DFT results

compound & space group & case & theory & calculated band gap [eV] & expt. \\
\hline
MoBiN$_{3}$ & Cmcm & - & TASK & 0.70 & - \\
Hg5Se2Te3 & R3m & +1.5% uniaxial strain along [1-100], other dimensions held & r2SCAN+rVV10 & 0.00 & - \\
NaGeH$_{3}$ & P2$_{1}$/m & - & r2SCAN+D3(BJ)-ATM & 2.88 & - \\
AuAs & I4/mmm & with the lattice vectors of AuSb & HSEsol & 0.00 & - \\
Ta$_{6}$GeSi$_{2}$ & P$\bar{6}$2m & - & LDA & 0.00 & - \\
double perovskite ScNaCs$_{2}$Br$_{6}$ & - & - & sX-LDA & 4.35 & - \\
InTl$_{2}$K$_{3}$I$_{6}$ & Cm & - & HSE06 & 3.26 & - \\
MoTe2 & P-6m2 & +3% biaxial strain in the (0001) plane, other dimensions held & LDA & 0.91 & unstrained MoTe2 (P63/mmc): band gap 1.0 eV (indirect, bulk) \\